* LiInAs (P$\bar{3}$m1): HSE06 theoretical E$_{gap}$ 0.48 eV
* VRh (P2/m): HSE06 theoretical E$_{gap}$ 0.00 eV
* AlB$_2$N$_3$ (Imm2), -1% isotropic strain within the (010) plane: DD-RSH-CAM theoretical E$_{gap}$ 5.27 eV
* LiScNiGe (F$\bar{4}$3m): HSE06 theoretical E$_{gap}$ 0.90 eV
* VHfWC$_3$ (P$\bar{3}$m1): TM theoretical E$_{gap}$ 0.00 eV
* MgCd2Be2Te5 (I-4m2): HSE06 theoretical E$_{gap}$ 2.46 eV
* ordered Cs$_{0.5}$Na$_{0.5}$SnCl$_3$ (R3): HSE06 theoretical E$_{gap}$ 3.93 eV
* KAgF$_2$ (R$\bar{3}$m): LDA (remark: doubtful: it relaxed to a cell whose proportions differ from the given one's by over 8%) theoretical E$_{gap}$ 2.46 eV
* AuRh (P$\bar{6}$m2), lattice fixed to that of IrRh: HISS theoretical E$_{gap}$ 0.00 eV
* CuInBi (P63mc), on the lattice of AuInBi: AM05 theoretical E$_{gap}$ 0.00 eV
* YZn$_3$Ni$_2$ (Cmmm): PBEsol+DMFT theoretical E$_{gap}$ 0.00 eV
* Ca$_3$Zn$_5$O$_8$ (P3m1): HSE06 theoretical E$_{gap}$ 2.68 eV
* Pt2Ge (I4/mmm): HSE12 theoretical E$_{gap}$ 0.00 eV
* TaRuCo (P6$_3$/mmc), +1.5% axial strain in the [0001] direction: PBEsol theoretical E$_{gap}$ 0.00 eV
* ZrPd$_2$Al (Fm$\bar{3}$m), lattice fixed to that of ZrPd$_2$In: HSE06 theoretical E$_{gap}$ 0.00 eV; vs experiment: unstrained ZrPd2Al (Heusler, Fm-3m): band gap 0 eV (a metal, no gap)
* ordered In$_{0.2}$Al$_{0.8}$Sb$_{0.2}$As$_{0.8}$ (Imm2): TM theoretical E$_{gap}$ 1.03 eV
* Ga$_2$AlP$_2$As (I$\bar{4}$m2): RS-DDH theoretical E$_{gap}$ 2.02 eV
* Pb$_5$Au$_2$O$_8$ (I4/mmm): r²SCAN theoretical E$_{gap}$ 0.00 eV
* Hf2SnSSe5 (P3m1), +0.8% uniaxial strain along [11-20]: RS-DDH theoretical E$_{gap}$ 1.10 eV
* ordered Zn$_{0.5}$Cd$_{0.5}$SnPAs (C2), +2% axial strain in the [001] direction: PBEsol (remark: doubtful: the gap is so narrow that the bands may be crossed or inverted) theoretical E$_{gap}$ 0.04 eV
* ordered In$_{0.4}$Ga$_{0.6}$Sb$_{0.4}$As$_{0.6}$ (Imm2): HSEsol theoretical E$_{gap}$ 0.35 eV
* MgLaPd2Ge (I-4m2): r²SCAN theoretical E$_{gap}$ 0.00 eV
* Ga$_2$BP$_3$ (Cmc2$_1$): rSCAN theoretical E$_{gap}$ 1.44 eV
* ordered In$_{0.25}$Al$_{0.75}$Sb (Pmm2), +0.8% axial strain in the [100] direction: HSE06 theoretical E$_{gap}$ 1.42 eV